First-principles data

amorphous SiO$_2$ with 4.1 OH per 100 Å² of surface, reaction phenol → OPh* + H* (by O-H scission, opening one of the surface's Si-O bonds), 1.45 nm² cell by optB88-vdW//r2SCAN+rVV10 (remark: r2SCAN+rVV10 missed its lab check on barriers; a lower path may exist; one patch of a glass that a learned potential made; the slab has a lower form) → saddle-point energy relative to the isolated reactants 0.40 eV